DFT results

DFT (PBE) run on PdNi intermetallic [#221] finished: formation energy from the elements = 0.07 eV/atom
DFT-LDA run on CoPt4Ni3 intermetallic [#99] (remark: doubtful: it includes the strain energy of another functional's geometry) finished: formation energy from the elements = -0.02 eV/atom
LAK run on YAg2B2C [I4/mmm] (remark: doubtful: it includes the strain energy of another functional's geometry) finished: formation energy from the elements = 0.03 eV/atom
PBE+U run on Eu2IrRhGe2 (europium iridium rhodium germanide) [#26] finished: formation energy from the elements = -0.61 eV/atom
DFT (PBE) run on Ga5P2As2Sb [R3m] (remark: doubtful: it includes the strain energy of another functional's geometry) finished: formation energy from the elements = -0.27 eV/atom
r2SCAN meta-GGA run on TiTaMo2 intermetallic [#123] (remark: doubtful: it includes the strain energy of another functional's geometry) finished: formation energy from the elements = -0.09 eV/atom
MACE-MPA-0 (machine-learned potential) run on GaSbSe2Te, sheet finished: formation energy from the elements = -0.26 eV/atom
r2SCAN meta-GGA run on C5GePb6 [#156] (remark: doubtful: it includes the strain energy of another functional's geometry) finished: formation energy from the elements = 1.25 eV/atom
MACE-MPA-0 (machine-learned potential) run on Zr2MoN3 (zirconium molybdenum nitride) [#139] finished: formation energy from the elements = -1.25 eV/atom
WC run on Li2FeTe2 [P-4m2] (remark: not the ground state; doubtful: it includes the strain energy of another functional's geometry) finished: formation energy from the elements = -0.41 eV/atom
DFT (PBEsol) run on SnSi4C [P3m1] finished: formation energy from the elements = 0.46 eV/atom
PET-OMAD-S (machine-learned potential) run on InGaAlP3 [P3m1] finished: formation energy from the elements = -0.36 eV/atom